{"compound": "ISY", "space_group": "No. 59", "system": "freestanding sheet, layer count 1", "method": "LDA", "me* [m_0]": 0.53}
{"compound": "InMg2Y3(110) slab", "space_group": "No. 123", "system": "film thickness 5.3 Å", "method": "PET-OMAD-S (machine-learned potential)", "γ_surf [J m⁻²]": 0.94}
{"compound": "Cu3Ge4La2Pd", "space_group": "No. 115", "system": "neutral antisite copper on the lanthanum sublattice, supercell size: 30 atoms, reference: pure elements", "method": "r²SCAN+SOC", "remark": "doubtful: it includes the strain energy of another functional's geometry", "formation enthalpy [eV]": 4.85}
{"compound": "BaInP", "space_group": "Pnma", "system": "(100) surface, 11.4 Å film", "method": "PBEsol", "γ_surf [J m⁻²]": 0.82}
{"compound": "BSe (boron monoselenide)", "system": "boron-site aluminum in a sheet, site fraction 1/32", "method": "HSE03", "computed maximum gap around the Fermi energy [eV]": 3.195, "computed energy gap between occupied and unoccupied states [eV]": 3.195}
{"compound": "BaCaPt", "space_group": "P4/nmm", "system": "(100) surface, 9.4 Å film", "method": "PBEsol", "γ_surf [J m⁻²]": 0.45}
{"compound": "SrSn2Te3", "space_group": "P-3m1", "method": "OFR2", "me* [m_0]": 0.19}
{"compound": "Ga6NP2As3", "space_group": "C2", "system": "neutral As vacancy (site 3 of 3), 36-atom cell, from the pure elements", "method": "PBEsol", "formation enthalpy [eV]": 2.65}